Computed values

compound & symmetry & case & functional & remark & lattice constant a [Å] & lattice constant b [Å] & lattice constant c [Å] & density [g/cm³] & mean distance to the nearest neighbour [Å] & shortest distance from Y to its first shell of neighbours [Å] \\
\hline
SmYCo & Immm & -1% biaxial strain in the (100) plane & DFT-PBEsol & doubtful & 3.701 & 6.756 & 11.56 & 6.852 & 2.602 & 2.754 \\